Crystal	Space group	Case	Theory	Remark	A(⁹¹Zr) principal value (smallest in magnitude) [MHz]	A(⁹¹Zr) principal value (middle in magnitude) [MHz]	⁹¹Zr hyperfine interaction tensor eigenvalue of greatest magnitude [MHz]
polar orthorhombic hafnium(IV) oxide	Pca2₁, No. 29	pair made of a carbon-for-oxygen substitution and a zirconium-for-hafnium substitution, charge +1, spin 1/2, on the O site with 4 Hf at a mean 2.18 Å, about C1 symmetry, nucleus: Zr with 7 O at 1.97 to 2.80 Å and 1 C at 2.25 Å, part of the defect, 2.25 Å from the atom with the most spin	HSE06	the isotropic part is numerically unsure by about 3 MHz; the electron may be partly the host's own; the isotropic part lacks core polarization	5.62	6.80	7.32
ordered Hf₀.₅Zr₀.₅O₂	Pc, No. 7	pair made of a magnesium-for-hafnium substitution and a tungsten-for-hafnium substitution, polar orthorhombic phase, Hf and Zr in alternate (001) planes, charge -2, spin 1, about C1 symmetry, nucleus: Zr with 7 O at 2.03 to 2.26 Å, 3.4 Å from the atom with the most spin	HSE06	hardly checked against measurements for such a metal; the isotropic part is numerically unsure by about 3 MHz; the isotropic part lacks core polarization	-7.11	-7.82	-8.40
monoclinic ZrO2	P21/c	Nb on Zr's site next to interstitial O, charge -2, spin 1/2, about C1 symmetry, nucleus: Zr with 7 O at 2.05 to 2.38 Å, 3.42 Å from the atom with the most spin	HSE06	hardly checked against measurements for such a metal; the isotropic part is numerically unsure by about 3 MHz; the isotropic part lacks core polarization	-4.76	-5.74	-6.44
zirconium(IV) silicate	I4₁/amd, No. 141	lanthanum-for-zirconium substitution, charge 0, spin 1/2, about C1 symmetry, nucleus: Zr with 8 O at 2.05 to 2.31 Å, 2.11 Å from the atom with the most spin	HSE06	the defect's images may have set the spin's place; the isotropic part is numerically unsure by about 3 MHz; the isotropic part lacks core polarization	10.5	11.2	12.3